Computed values

Ag_i in amorphous ZrSiO4, q = +2, average of the lowest-energy sites of the cells / r²SCAN (remark: a learned potential made the glass) / Bader charge of Ag: 1.04 e / net spin moment: 1 μB